First-principles data

TaS2, sheet, -0.75% biaxial strain in its plane by PET-MAD-S 1.6 (machine-learned potential) -> ΔE vs. the undeformed cell 1.398 meV/atom, avg. in-plane σ_2D (tension > 0) -0.937 N/m
ordered Sc₀.₆In₀.₄N [R-3m], -2.4% equibiaxial strain in (0001) by PET-OMAD-S (machine-learned potential) -> ΔE vs. the undeformed cell 18.98 meV/atom, half-trace of the in-plane stress tensor (compression negative) -11.04 GPa